Ti<sub>3</sub>ZnN [No. 221]; r2SCAN; ρ 5.43 g/cm3; ΔE vs. competing phases 23 meV/atom; atomisation energy per atom 5.04 eV atom⁻¹; total DOS at the Fermi energy 0.61 per eV per atom
CaNdCoO4 [I4mm]; r2SCAN+U; ρ 6.18 g/cm3; ΔE vs. competing phases 17 meV/atom
CuS<sub>2</sub> [No. 205]; r2SCAN; ρ 4.38 g/cm3; ΔE vs. competing phases 10 meV/atom; atomisation energy per atom 3.45 eV atom⁻¹; total DOS at the Fermi energy 0.48 per eV per atom; vs experiment: density 4.24 g/cm³ (pyrite type)
Y4Cu3Sb8 [I-42m], no spin; r2SCAN+rVV10; ρ 7.11 g/cm3; atomisation energy per atom 4.23 eV atom⁻¹; total DOS at the Fermi energy 0.275 per eV per atom
Ni<sub>8</sub>Ru [No. 139]; r2SCAN+rVV10; ρ 9.68 g/cm3; ΔE vs. competing phases 38 meV/atom; atomisation energy per atom 5.07 eV atom⁻¹; total DOS at the Fermi energy 0.78 per eV per atom
BaPt<sub>2</sub>In<sub>5</sub> [No. 71]; r2SCAN; ρ 9.34 g/cm3; ΔE vs. competing phases -8 meV/atom; atomisation energy per atom 3.85 eV atom⁻¹; total DOS at the Fermi energy 0.27 per eV per atom
TiCu [P4/nmm]; PBEsol; ρ 6.61 g/cm3; ΔE vs. competing phases 154 meV/atom; total DOS at the Fermi energy 0.96 per eV per atom; vs experiment: TiCu (amorphous): density 6.25 g/cm³
Sr<sub>3</sub>Pd<sub>3</sub>In [No. 63]; r2SCAN; ρ 6.25 g/cm3; ΔE vs. competing phases 26 meV/atom; atomisation energy per atom 3.52 eV atom⁻¹; total DOS at the Fermi energy 0.52 per eV per atom
Sc4S3 [Cmmm]; r2SCAN; ρ 3.42 g/cm3; ΔE vs. competing phases 10 meV/atom; atomisation energy per atom 5.36 eV atom⁻¹; total DOS at the Fermi energy 0.47 per eV per atom
gamma-Ge<sub>3</sub>N<sub>4</sub>; r2SCAN+rVV10; ρ 6.60 g/cm3; ΔE vs. competing phases 77 meV/atom; atomisation energy per atom 4.63 eV atom⁻¹; vs experiment: density 6.57 g/cm³ (γ, spinel)
Nd6Zn5 [Immm]; r2SCAN; ρ 6.83 g/cm3; ΔE vs. competing phases 44 meV/atom; total DOS at the Fermi energy 1.02 per eV per atom
Ca<sub>2</sub>NiAl<sub>4</sub>Ge<sub>2</sub> [No. 139]; r2SCAN; ρ 3.83 g/cm3; ΔE vs. competing phases -36 meV/atom; atomisation energy per atom 4.04 eV atom⁻¹; total DOS at the Fermi energy 0.29 per eV per atom
Sn2Te5 [R-3m]; r2SCAN; ρ 6.47 g/cm3; ΔE vs. competing phases 50 meV/atom; atomisation energy per atom 2.66 eV atom⁻¹; total DOS at the Fermi energy 0.17 per eV per atom
Cu<sub>6</sub>ZnAl<sub>3</sub> [No. 156]; r2SCAN; ρ 6.21 g/cm3; ΔE vs. competing phases 224 meV/atom; atomisation energy per atom 3.55 eV atom⁻¹; total DOS at the Fermi energy 0.34 per eV per atom
CaGa<sub>2</sub>Ge<sub>2</sub>O<sub>8</sub> [No. 2]; r2SCAN+rVV10; ρ 4.15 g/cm3; ΔE vs. competing phases 85 meV/atom; atomisation energy per atom 5.22 eV atom⁻¹
LaAg<sub>2</sub>Al<sub>3</sub> [No. 191]; r2SCAN; ρ 6.07 g/cm3; ΔE vs. competing phases -14 meV/atom; atomisation energy per atom 3.82 eV atom⁻¹; total DOS at the Fermi energy 0.29 per eV per atom
HfWSi [No. 189]; r2SCAN; ρ 13.19 g/cm3; ΔE vs. competing phases 118 meV/atom; atomisation energy per atom 6.87 eV atom⁻¹; total DOS at the Fermi energy 0.99 per eV per atom
Sc<sub>4</sub>GeS<sub>3</sub> [No. 139]; r2SCAN; ρ 3.90 g/cm3; ΔE vs. competing phases -6 meV/atom; atomisation energy per atom 5.45 eV atom⁻¹; total DOS at the Fermi energy 0.37 per eV per atom
orthorhombic BeSiN<sub>2</sub> [No. 33]; r2SCAN; ρ 3.24 g/cm3; ΔE vs. competing phases -143 meV/atom; atomisation energy per atom 5.91 eV atom⁻¹; vs experiment: density 3.24 g/cm³ (298 K, X-ray)
Rh<sub>4</sub>ZnSi<sub>2</sub> [No. 123]; r2SCAN; ρ 9.37 g/cm3; ΔE vs. competing phases 9 meV/atom; atomisation energy per atom 5.41 eV atom⁻¹; total DOS at the Fermi energy 0.31 per eV per atom
Sc<sub>5</sub>TiN<sub>6</sub> [No. 12]; r2SCAN; ρ 4.50 g/cm3; ΔE vs. competing phases -3 meV/atom; atomisation energy per atom 6.61 eV atom⁻¹; total DOS at the Fermi energy 0.14 per eV per atom
Ge<sub>2</sub>Te<sub>3</sub> [No. 162]; r2SCAN+D4; ρ 5.89 g/cm3; ΔE vs. competing phases 20 meV/atom; total DOS at the Fermi energy 0.40 per eV per atom
BiMnO3 [C2/c]; r2SCAN+U; ρ 8.30 g/cm3; ΔE vs. competing phases 23 meV/atom; vs experiment: BiMnO3 (perovskite): density 8.43 g/cm³ (from unit-cell volume)
CuInGeSe<sub>4</sub> [No. 82]; r2SCAN; ρ 5.23 g/cm3; ΔE vs. competing phases -4 meV/atom; atomisation energy per atom 3.36 eV atom⁻¹